{"formula": "CuInP2S6-type monolayer of CuBiP2S6 at the transition state of uniform reversal with its dipole like the polar form's", "case": "the polar form is taken with its dipole pointing up, in an applied vertical field D/ε0, positive upward, atoms held fixed", "xc": "r²SCAN+rVV10", "remark": "not checked against measurements", "energy relative to its polar form at 2 V/nm [meV per 10-atom cell]": 194.53}
{"formula": "CuInP2S6-type monolayer of AgBiP2Se6 at the transition state of uniform reversal with its dipole like the polar form's", "case": "the polar form is taken with its dipole pointing up, in an applied vertical field D/ε0, positive upward, atoms held fixed", "xc": "r²SCAN+rVV10", "remark": "not checked against measurements", "energy relative to its polar form at 2 V/nm [meV per 10-atom cell]": 3.75}
{"formula": "CuInP2S6-type monolayer of CuGaP2Se6 at the transition state of uniform reversal with its dipole opposite to the polar form's", "case": "the polar form is taken with its dipole pointing up, in an applied vertical field D/ε0, positive upward, atoms held fixed", "xc": "r²SCAN+rVV10", "remark": "not checked against measurements", "energy relative to its polar form at 2 V/nm [meV per 10-atom cell]": 103.56}